Simulation summary

With r2SCAN with HSE06 band edges, we obtain for Sr on top of amorphous HfSiO4 (remark: a learned potential made the glass; doubtful) a hole barrier of 5.153 eV. With r2SCAN+rVV10 with HSE06 band edges, we obtain for P63/mmc CuS(0001) on R-3m RbTbSe2(0001) (remark: this method failed a lab check: a barrier's change between two metals on one substrate; 4f levels left out) an electron barrier of 2.50 eV and a hole barrier of 0.04 eV. With r2SCAN+rVV10, we obtain for orthorhombic AlGaN2 (010) [wurtzite (10-10)] with an orthorhombic Fe3Al2Si4 (001) overlayer (remark: this method failed a lab check: work of separation) a work of separation of 2.60 J/m². Calculations on hexagonal InN (11-20) with a cubic YPd3 (110) overlayer with r2SCAN+rVV10 (remark: this method failed a lab check: work of separation) yield a work of separation of 2.17 J/m².